Calculated properties

Calculations on Ag2ZnSiS4 (Pc) (at 1.5 GPa) with r²SCAN yield a V/N of 20.4 A^3/atom.